DFT results

Crystal, Symmetry, Theory, Remark, Mixing enthalpy with respect to R3 Na3WO3F3 and R3 Li3WO3F3 [meV atom⁻¹]
Na2LiWO3F3, R3, HSE06, doubtful: it includes the strain energy of another functional's geometry, 7.459